Task: estimate the r2SCAN result for a freestanding 2.35 nm thick membrane with (112) surface orientation, made of Al3Hf intermetallic in I4/mmm (D0₂₂ structure, 10 atomic layers) (remark: not checked against measurements).
Answer: energy ΔE above the bulk crystalline phase (T = 0 K) 0.148 eV/atom and excess energy per unit nominal surface area at 0 K 1.64 J/m²

Q: What does r2SCAN give for a suspended 0.43 nm diameter [111]-oriented nanowire of hafnium nitride (HfN) in Fm-3m (Hf5N5 per period, 10 atoms in total) (remark: not checked against measurements; magnetic here, unlike the bulk, perhaps spuriously; not relaxed again in its lowest spin state)?
A: The energy ΔE above the bulk crystalline phase (T = 0 K) is 1.961 eV/atom and the excess energy per unit nominal surface area at 0 K is 2.97 J/m².

Q: What does r2SCAN give for a free-standing 0.43 nm thick (111) film of OsAl in Pm-3m (5 atomic layers, both faces Al-terminated) (remark: not checked against measurements; magnetic here, unlike the bulk, perhaps spuriously)?
A: The excess energy with respect to bulk at 0 K with metallic aluminum as the reference for surplus atoms is 0.875 eV/atom and the nominal-area surface energy γ (0 K, excess atoms at the chemical potential of bulk Al metal) is 2.25 J/m².

Q: What does r2SCAN give for a freestanding 2.96 nm thick membrane with (101) surface orientation, made of diplatinum silicide (Pt2Si) in I4/mmm (27 atomic layers thick, Pt surface and Si subsurface layers on each side, 0.82 Å apart before relaxation) (remark: not checked against measurements)?
A: The energy ΔE above the bulk crystalline phase (T = 0 K) is 0.092 eV/atom and the excess energy per unit nominal surface area at 0 K is 1.40 J/m².

Q: What does r2SCAN give for a suspended 1.95 nm diameter [100]-oriented nanowire of molybdenum (Mo) in Im-3m (60-atom repeat unit) (remark: not checked against measurements)?
A: The energy ΔE above the bulk crystalline phase (T = 0 K) is 0.657 eV/atom and the excess energy per unit nominal surface area at 0 K is 3.27 J/m².

Q: What does PBEsol give for a freestanding 1.8 nm thick membrane with (111) surface orientation, made of nickel (Ni) in Fm-3m (9-atomic-layer-thick film) (remark: not checked against measurements)?
A: The energy ΔE above the bulk crystalline phase (T = 0 K) is 0.165 eV/atom and the excess energy per unit nominal surface area at 0 K is 2.29 J/m².

Q: What does PBEsol on rescaled r²SCAN geometries give for a free-standing 1.95 nm thick (100) film of TiSi in Pnma (24 atomic layers, both faces Ti-terminated and cut 0.86 Å above the next Si layer) (remark: not checked against measurements)?
A: The energy ΔE above the bulk crystalline phase (T = 0 K) is 0.244 eV/atom and the excess energy per unit nominal surface area at 0 K is 2.62 J/m².